Computed values

SCAN+rVV10 gives Be2Zn2STe3 [#160] ([11-20]–[0001] shear strain: +3.38%) a theoretical minimum direct band gap of 1.034 eV.

vdW-DF2 gives InGaSeTe [#160] (remark: doubtful: the gap is so narrow that the bands may be crossed or inverted) a theoretical minimum direct band gap of 0.142 eV.